Q: What does GGA-PBEsol give for Ga₂In₃Sb₅ (C2/m)?
A: The V/N is 25.7 Å³ per atom.